TaVLiO$_{4}$ in P4$_{3}$22 by PBE+U -> net magnetic moment 0.0 μB per atom